At the PET-MAD-S 1.6 (machine-learned potential) level, KRbCd2O3 (R-3m) (at 2 GPa) shows a V/N of 24 Å³ per atom.

According to PW91, MoNbN₂ (P3̄m1, trigonal) has a density of states within about 0.2 eV of the Fermi energy of 0.386 states/eV per atom and a Fermi velocity averaged over the Fermi surface of 6.126 10⁵ m/s.

At the MACE-MPA-0 (machine-learned potential) level, Sc3TlN (Pm-3m) shows a longitudinal wave speed cL in a polycrystal of 5.624 km/s, a transverse sound velocity vt of the polycrystalline aggregate of 3.468 km/s and a Debye temperature from elastic constants of 434.1 K.

At the PBE level, Mn₄MgO₈ (R3̄m, rhombohedral) (spins alternating (11-20) planes) shows a max. atomic spin moment ms of 3.699 Bohr magnetons.